compound  theory  remark  activation enthalpy at 298 K (one step) [kJ/mol]
the gas-phase reaction Ca(OtBu)2 → Ca(OH)(OtBu) + Me2C=CH2  r2SCAN-D4//PBE0-D3(BJ)  not checked against measurements  253.6